First-principles data

BaCa2ScTi2O9 in P-3m1 by PBEsol (remark: doubtful: the cell and its end members may not have kept one structure) → energy relative to the composition-weighted average of Ba₃ScTi₂O₉ and Ca₃ScTi₂O₉ in their P-3m1 forms 8.964 meV per atom